Simulation summary

compound & symmetry & case & method & result \\
\hline
α-Sn & - & - & TM & density of states within about 0.2 eV of the Fermi energy 0.037 states/eV per atom \\
Y2AuCuGe2 & P3m1, trigonal & - & AM05 & density of states within about 0.2 eV of the Fermi energy 0.208 states/eV per atom \\
ScGe2SbSe5 & P3m1, trigonal & - & optPBE-vdW & density of states within about 0.2 eV of the Fermi energy 0.185 states/eV per atom \\
TiTaGe & Pmmn, orthorhombic & - & r2SCAN & density of states within about 0.2 eV of the Fermi energy 0.617 states/eV per atom \\
Zn2Al & I4/mmm, tetragonal & - & HSE06 & density of states within about 0.2 eV of the Fermi energy 0.230 states/eV per atom; mean carrier speed at the Fermi energy 15.36 10⁵ m/s \\
CoNi2 & I4/mmm, tetragonal & (001) plane strained biaxially by +0.5% & optB88-vdW & density of states within about 0.2 eV of the Fermi energy 1.062 states/eV per atom; mean carrier speed at the Fermi energy 3.201 10⁵ m/s; spin polarization near E_F -70.71 %; maximum local spin moment 1.690 Bohr magnetons; E_strain 0.468 meV per atom; mean in-plane normal stress in the tension-positive convention 1.390 GPa \\
AlPd2 & I4/mmm, tetragonal & - & r2SCAN & density of states within about 0.2 eV of the Fermi energy 0.348 states/eV per atom; mean carrier speed at the Fermi energy 7.475 10⁵ m/s \\
TaWV2C4 & P2/m, monoclinic & - & HISS+SOC & density of states within about 0.2 eV of the Fermi energy 0.314 states/eV per atom \\
ordered Zr2.5Ti0.5Sn & I4/mmm, tetragonal & [001], [110] shear strain component = +1.5% & LAK & density of states within about 0.2 eV of the Fermi energy 1.058 states/eV per atom; E_strain 1.282 meV per atom; shear stress σ_s 1.211 GPa \\
MgSc3Pd2 & P4/mmm, tetragonal & - & MS1 & density of states within about 0.2 eV of the Fermi energy 0.654 states/eV per atom \\
Sn3CdO4 & Amm2, orthorhombic & - & rVV10 & density of states within about 0.2 eV of the Fermi energy 0.044 states/eV per atom \\
Nb2C & Pnnm, orthorhombic & - & optB88-vdW & density of states within about 0.2 eV of the Fermi energy 0.467 states/eV per atom \\
Sc2Co3Ga & R-3m, rhombohedral & uniaxially strained by +0.5% along [1-100] & TASK & density of states within about 0.2 eV of the Fermi energy 1.114 states/eV per atom \\
Ca2RuIrGaSi & Pmm2, orthorhombic & [010], [100] shear strain component = +2.25% & rev-vdW-DF2 & density of states within about 0.2 eV of the Fermi energy 0.335 states/eV per atom; E_strain 2.324 meV per atom; shear stress σ_s 1.595 GPa \\
VCo & Pm-3m, cubic & - & WC+SOC & density of states within about 0.2 eV of the Fermi energy 1.064 states/eV per atom; mean carrier speed at the Fermi energy 2.491 10⁵ m/s; maximum local spin moment 1.224 Bohr magnetons \\
Au2SiSb & R3m & on the lattice of Au2GaSb & HISS+SOC & density of states within about 0.2 eV of the Fermi energy 0.398 states/eV per atom; mean carrier speed at the Fermi energy 10.05 10⁵ m/s \\